{"compound": "β-trisilicon tetranitride", "space_group": "No. 176", "system": "O-vacancy pair (O_N–V_N), charge -1, spin 1/2, on the N site with 3 Si at a mean 1.73 Å and the N site with 3 Si at a mean 1.74 Å, about Cs symmetry, nucleus: N with 3 Si at 1.72 to 1.78 Å, 3.28 Å from the atom with the most spin, mean of 2 alike", "method": "PBEsol on HSE06 geometries", "isotropic ¹⁴N hyperfine coupling a [MHz]": 7.75, "axial ¹⁴N hyperfine coupling b (A∥ = a + 2b) [MHz]": 1.10, "quadrupole coupling eQVzz/h of ¹⁴N [MHz]": -2.30, "net spin on the atom (in its Voronoi cell) [electrons]": 0.030}
{"compound": "α-gallium mononitride", "system": "Ga-on-N antisite defect, charge -1, spin 1/2, about Cs symmetry, nucleus: N with 4 Ga at 1.92 to 1.96 Å, 3.28 Å from the atom with the most spin, mean of 4 alike", "method": "DD-PBE0 on HSE06 geometries", "isotropic ¹⁴N hyperfine coupling a [MHz]": 16.6, "axial ¹⁴N hyperfine coupling b (A∥ = a + 2b) [MHz]": 2.59, "quadrupole coupling eQVzz/h of ¹⁴N [MHz]": -0.51, "net spin on the atom (in its Voronoi cell) [electrons]": 0.054}
{"compound": "wurtzite AlN", "space_group": "P63mc", "system": "Mg on Al's site, charge 0, spin 1/2, about C3v symmetry, nucleus: N with 3 Al at 1.84 to 1.88 Å and 1 Mg at 1.99 Å, 3.33 Å from the atom with the most spin, mean of 3 alike", "method": "r²SCAN on HSE06 geometries", "remark": "in a test radical the isotropic part was over 25% off the all-electron value", "isotropic ¹⁴N hyperfine coupling a [MHz]": 2.37, "axial ¹⁴N hyperfine coupling b (A∥ = a + 2b) [MHz]": 2.47}
{"compound": "sinoite (disilicon dinitride oxide)", "system": "N-H pair (N_O–H_i), charge +1, spin 1/2, about Cs symmetry, nucleus: N with 3 Si at 1.70 to 1.74 Å, 2.7 Å from the atom with the most spin, mean of 2 alike", "method": "r²SCAN on HSE06 geometries", "remark": "in a test radical the isotropic part was over 25% off the all-electron value", "isotropic ¹⁴N hyperfine coupling a [MHz]": 10.7, "axial ¹⁴N hyperfine coupling b (A∥ = a + 2b) [MHz]": 7.40}